CoNb2TiHf3Sb2 [Amm2] was studied in r2SCAN+rVV10, where its ΔHf equals -0.39 eV/atom. Mo6Nb2CN7 [P3m1] was studied in PBEsol, where its ΔHf equals -0.72 eV/atom.